Task: estimate the hybrid DFT (HSE06) result for oxygen interstitial (O_i) in amorphous In-Zn oxide with In:Zn = 5:1 (at a site where it rests at charge 0 as a peroxide ion, with O bonded to Zn at 1.98 Å, Zn at 2.05 Å, In at 2.22 Å, and O bonded to Zn at 2.01 Å, In at 2.42 Å, In at 2.44 Å) (remark: a learned potential made the glass; not checked against measurements, and a related check on crystals missed; a single hole may be bound too weakly; one site in one model; includes a lasting rearrangement of the glass; a lower form of another sort isn't counted).
Answer: (1−/2−) defect level below the bottom of the conduction band 1.05 eV and (1−/2−) defect level above the top of the valence band 0.86 eV

Task: estimate the DFT (r2SCAN) result for oxygen vacancy in amorphous InGaZnO4 (cooling rate 3 K/ps) (mean over sites) (remark: a learned potential made the glass; not checked against measurements; the RPA puts such levels lower in energy; leaves out sites that trap nothing, so probably too deep for the whole film; some of its traps are shallow in r2SCAN, and may ionise in a larger cell).
Answer: (2+/0) defect level below the bottom of the conduction band -0.37 eV